Computed values

r2SCAN+rVV10 run on amorphous Si4O5N2, one Ar atom, at one cell's bottleneck, in a ring of 7 Si, 3 N and 4 O atoms, centred 2.16 Å from the nearest atom of the undisturbed glass, closest contact Ar to O 2.50 Å (remark: not checked against measurements; a learned potential made the glass) finished: permeation activation energy EP (maximum along the most favorable pathway through the glass, measured from the free gas) = 2.52 eV, energy barrier for diffusion along the easiest path through the glass (highest point minus lowest-energy site) = 2.55 eV, zero-point vibrational energy correction to the permeation barrier height = 0.03 eV
r2SCAN (VASP) run on aluminium (Fm-3m), nickel replacing aluminum at the intrinsic stacking fault on the (111) plane finished: defect relaxation volume away from the fault, in the bulk-like region = -8.7 Å3
GGA-PBEsol run on Ti at the (20-21)[1-210] symmetric tilt grain boundary of hcp Ru, one solute atom per 0.72 nm² (remark: only its sign in r2SCAN was checked against measurements) finished: ΔW_sep per solute atom (Rice-Wang), solute at the most stable site of either fracture surface, negative for embrittlement = -0.14 eV
HSE06-D3(BJ)//r2SCAN+rVV10 run on chlorinated (-111)-oriented slab of monoclinic HfO2 with 9.2 × 10¹⁴ chlorine atoms per cm², reaction Hf* + 4 Cl* + HCOOH(g) → Hf vacancy + HfCl3(HCOO)(g) + HCl(g) at a top Hf atom (originally bonded to 4 O and 3 Cl), 1.31 nm² cell (remark: r2SCAN+rVV10 missed its lab check on which materials etch; includes the strain of a crowded layer; may include a rearrangement of the surface) finished: overall reaction energy per removed atom = 2.05 eV
BEEF-vdW on rescaled rev-vdW-DF2 geometries run on oxygen interstitial in the subsurface region of CoSi2(111) (Si-terminated), 2.0 O atoms/nm², most stable site up to 2.58 Å deep (remark: the same calculation in rev-vdW-DF2 missed its lab check on pure metals; the thin clean slab is slightly more stable with its upper planes slid) finished: O absorption energy relative to H2O(g) − H2(g) (negative if exothermic) = 1.44 eV, relative energy vs. surface O = 1.52 eV
rev-vdW-DF2 run on Hf(NH)Br(a) → Hf(NH)(a) + Br(a) on HfN(100)-Hf/N (remark: this method missed its lab check; the program warned about an electronic state) finished: transition-state energy relative to the adsorbed reactant = 0.84 eV
r²SCAN run on interstitial N at the coincidence interface of NiAl(110) with bcc Ta(110), most stable site, one solute atom per 0.70 nm², matched at 2:3 surface cells, rotated by 0°, Ta strained by 0.1% and 0.1% (remark: an idealized interface, with no sites tried inside the Ta) finished: shortest N-Ta distance from the solute = 2.05 Å, Q_Bader(N solute) = -1.73 e, volume of the Voronoi polyhedron around the N solute = 10.6 Å3
RPBE//r2SCAN+rVV10 run on clean (110) surface of molybdenum, reaction Ru(chd)(CO)3 → Ru(chd)(CO)2* + CO* (Ru(chd)(CO)3 = tricarbonyl(1,3-cyclohexadiene)ruthenium), 1.12 nm² cell (remark: r2SCAN+rVV10 missed its lab check on barriers) finished: activation barrier relative to the adsorbed state = 0.31 eV, ETS − E(separated reactants) = -2.14 eV
r2SCAN on r2SCAN+rVV10 geometries run on pristine RuAl(110), reacted MoOCl4 (split into Cl3MoO (on Al and Ru) and Cl (on Al and Ru)), coverage 1.00 per nm² (remark: other products may be lower) finished: adsorbate-modified work function = 5.29 eV
rev-vdW-DF2 run on layer of adsorbed acetylacetonate ligands on the Al/Ni-terminated NiAl(110) surface, 1.64 nm² cell, acac: acetylacetonate (remark: not checked against measurements; the surface itself rearranges; at best metastable in rev-vdW-DF2; may be far too high, as forms that rebuild the surface were set aside) finished: adlayer energy of formation normalized per adsorbate, 4.9 adsorbates per nm², reference gases CH4, H2O and H2 = 5.06 eV
harmonic transition-state theory on rev-vdW-DF2 run on AlBr3(a) → AlBr2(a) + Br(a) on Al3Sc(111)-Al/Sc (remark: this method missed its lab check on barriers) finished: log₁₀ of the forward rate constant kf (s⁻¹) at 200 °C = 11.7, log₁₀ of the forward rate constant kf (s⁻¹) at 300 °C = 11.9, log₁₀ of the forward rate constant kf (s⁻¹) at 400 °C = 12.0, log10 kb (s⁻¹ per site, unit coverages) at 300 °C = 10.0, log10 of the reaction probability per incident gas molecule at 300 °C = 0.0
RPBE on r2SCAN+rVV10 geometries run on Bi adatom on a free-standing 1T-SnS2 monolayer containing a single top-layer S vacancy (remark: the same calculation in r2SCAN+rVV10 missed its lab check) finished: maximum binding energy over all sites, relative to the free atom (positive = bound) = 1.37 eV, energy at the most stable site relative to an adatom on the pristine sheet = -0.93 eV
HSE06 run on polar orthorhombic (Pca21) ZrO2 with Ga on 3.12% of the cation sites and Ta on 3.12% of the cation sites, stress-free, one quasi-random Zr30GaTaO64 cell finished: εr^S (static, mean) = 25.5, κ along the long axis a (static, fixed strain) = 20.9, static relative permittivity εr along the b axis at constant strain = 27.7, static dielectric constant along the polar c axis at fixed strain = 27.8
optB88-vdW//rev-vdW-DF2 run on the reaction SiH2(CH3)2* → SiH2CH3* + CH3* on Cu(111) (remark: the same calculation in rev-vdW-DF2 missed its lab check; only an estimate, as no saddle converged) finished: transition-state energy relative to the adsorbed reactant = 1.03 eV, TS energy vs. gas-phase reactant = 0.61 eV
ωB97M-V//ωB97X-D3(BJ) run on gaseous Pt(CO)(OH2), name: aqua(carbonyl)platinum (remark: not checked against measurements) finished: adiabatic electron affinity Eea = 0.39 eV
HSE06 run on Si dangling bond back-bonded to two Si and one O near the SiO2/Si(001) interface, 1.3 Å into the Si from interface 1 (remark: one site in one model; this method missed its lab check) finished: isotropic 29Si hyperfine splitting constant of the atom bearing the most spin density, in the 0 charge state = -437.6 MHz
optB86b-vdW run on bilayer SnSe2 in antiparallel alignment as it slides from the AbC AcB to the AbC BaC configuration, at +4% biaxial strain, sites lettered from the bottom, anions in capitals (remark: the same calculation in r2SCAN+rVV10 missed its lab check; sensitive to the choice of valence shells) finished: shear DW width (FK model) = 2.32 nm
HSE06 ΔSCF on r2SCAN+rVV10 geometries run on hydroxyl-terminated α-Al2O3(0001) at a bridging OH coverage of 15.3 nm⁻², surface O atom (bonded to 2 H and 2 Al; donating an H bond to Cl, donating an H bond to O; level with the adsorbate-free surface's top heavy atom) beside intact adsorbed Si2Cl6, coverage 0.73 per nm² (remark: its lab check passed, but had no case like this; partly dissociated, with a bond stretched by over 18%; a bond of the surface opens) finished: O 1s binding energy (referenced to the vacuum level of the adsorbate-free surface, calibrated to one measured line) = 537.59 eV, XPS chemical shift of O 1s from the substrate component = 3.43 eV
BEEF-vdW + harmonic transition-state theory on rescaled rev-vdW-DF2 geometries and vibrations run on inward diffusion of F at the Si-terminated Mo3Si(110) surface, 1.5 F atoms/nm², from its most stable site on the surface to that up to 2.15 Å deep (remark: not checked against measurements; the saddle leads to a state with a displaced host atom) finished: log₁₀(k/s⁻¹) at 200 °C = -46.1, log₁₀(k/s⁻¹) at 300 °C = -35.9, log₁₀(k/s⁻¹) at 400 °C = -28.7
PBE0-D3(BJ)//ωB97X-D3(BJ) run on gas-phase dissociative electron attachment e⁻ + CF2=CFCH=CH2 → CH2CCFCF2⁻ + H, parent molecule: 1,1,2-trifluoro-1,3-butadiene (remark: not checked against measurements) finished: 0 K thermochemical limit for the reaction = 3.03 eV
TASK run on Al replacing In near the interface of an amorphous HfO2 layer on amorphous In3GaZn2O8, 6.9 Å into the amorphous In3GaZn2O8 from interface 1 (remark: one site in one model; shallow levels aren't counted; includes a wider rearrangement of the stack) finished: equilibrium charge state over the entire bandgap of amorphous In3GaZn2O8 = 0.00 e
transition-state theory on ωB97M-V//r2SCAN+rVV10 run on amorphous SiO2 film surface with an areal OH density of 4.1/nm², MoO2Cl2 adsorbed on a full inhibitor layer of butanoic acid (bound by nPrCOOH + OH* → C4H7O2* + H2O; 3.4 per nm²), 1.45 nm² cell (remark: not checked against measurements; one patch of a glass that a learned potential made; the slab has a lower form; with estimated vibrations) finished: Ea(molecular desorption, 400 °C) in the Arrhenius rate law = 0.83 eV, decadic logarithm of the molecular desorption rate constant in s⁻¹ at 250 °C = 9.9, decadic logarithm of the molecular desorption rate constant in s⁻¹ at 400 °C = 11.7, decadic logarithm of the molecular desorption rate constant in s⁻¹ at 550 °C = 12.8
DD-PBE0 on HSE06 geometries run on zinc-blende SiGe (F-43m), interstitial Fe, an ordered alloy, charge 0, spin 1, about Td symmetry, nucleus: Ge with 4 Si at 2.40 Å, 4.8 Å from the atom with the most spin, mean of 4 alike (remark: the isotropic part lacks core polarization) finished: a_iso(⁷³Ge) = 3.60 MHz, anisotropic ⁷³Ge hyperfine coupling constant b (A∥ = a + 2b) = -0.09 MHz
ωB97X-D3(BJ) run on gaseous Ru(CO)4(OH2), name: aquatetracarbonylruthenium finished: shortest distance from the central ruthenium atom to a ligand carbon atom = 1.849 Å, longest center-to-ligand Ru–C distance = 1.953 Å, Ru–O distance (center to ligand) = 2.251 Å, θ_min(C–Ru–C) = 90 deg, maximum bond angle θ(C-Ru-C) = 122 deg, smallest angle between Ru–C and Ru–O bonds at the same Ru atom = 90 deg
ωB97M-V//ωB97X-D3(BJ) run on gaseous W(C2H4)(CO)5, name: pentacarbonyl(ethylene)tungsten (remark: not checked against measurements; far from the other functionals) finished: vertical ionization potential = 7.72 eV, adiabatic ionisation energy = 7.52 eV
r2SCAN+rVV10 run on Pbca HfO2 doped with 3.12% Sn on the cation sublattice plus 1.56% uncompensated vacancies on the O sublattice, stress-free, one quasi-random Hf31SnO63 cell (remark: not checked against measurements) finished: relative energy with respect to the ferroelectric Pca2_1 phase = -14.0 meV per formula unit
r2SCAN-D4//ωB97X-D3(BJ) run on gas-phase dissociative ionization e⁻ + PhNMe2 → Ph + NMe2⁺ + 2 e⁻, parent molecule: N,N-dimethylaniline (remark: a ground state's spin is unsure; the ion is taken intact, though it has a lower isomer) finished: 0 K thermochemical limit for the reaction = 12.26 eV
PBE0-D3(BJ) on r2SCAN+rVV10 geometries run on hydrogenated amorphous silicon carbonitride (SiCN:H) with 39% H (modelled as Si36N22C28H54), reaction Si-N + H2S → Si-SH + H-N of one molecule with one Si-N bond, at one 1.77 Å bond picked for a low transition state, with the attacked Si bonded to 2 N and 2 C, and the leaving N to 1 H and 2 Si at angles of 116° and 118° to the bond (remark: the glass is a bond-switching model) finished: theoretical zone-center band gap of the bare supercell before adding the molecule = 5.49 eV, theoretical band gap Eg of the simulation cell (Γ point, pre-reactive complex) = 5.61 eV
RPBE//rev-vdW-DF2 run on OCCHCO adsorbed on the Co (0001) facet (remark: the same calculation in rev-vdW-DF2 missed its lab check) finished: formation energy (gas-phase references: H2O, CH4, H2) = 5.92 eV
ωB97M-V//ωB97X-D3(BJ) run on gaseous MoH⁻, quintet, anion of: molybdenum monohydride (remark: a ground state's spin is unsure) finished: E_elec(S=3) − E_elec(S=2) = 0.16 eV
transition-state theory on r2SCAN+rVV10 run on pristine TiN(100), reaction Mo(PhEt)2 → C16H19Mo* + H* (by C-H scission, on the surface's metal atoms; Mo(PhEt)2 = bis(ethylbenzene)molybdenum) at a full inhibitor layer of ethanol (bound by EtOH → C2H5O* + ½ H2; 6.7 per nm²), 1.78 nm² cell, gas at 10 Pa (remark: not checked against measurements; assumes that the H is carried off; its electronic state is in doubt; no saddle was found; other bonds change too; the products lie above the transition state; with estimated vibrations) finished: log10 of the net rate per site in s⁻¹ at 150 °C, for this reaction in the absence of competing ones = -21.5, log10 of the net rate per site in s⁻¹ at 250 °C, for this reaction in the absence of competing ones = -17.6, log10 of the net rate per site in s⁻¹ at 350 °C, for this reaction in the absence of competing ones = -14.9
HSE06 on r2SCAN geometries run on a-InGaZnO4 (low density, 5.53 g/cc), In atom (bonded to 6 O; 2.81 Å from the defect) at interstitial H (charge +1; as a hydroxyl; nearest metals Zn at 2.5 Å, Zn at 2.5 Å, In at 2.8 Å, Zn at 3.4 Å and In at 3.5 Å) (remark: such values missed their lab check, which had only other elements; a learned potential made the glass; the sign means little, as η is near 1) finished: C_Q (e²qQ/h) of ¹¹⁵In = -254 MHz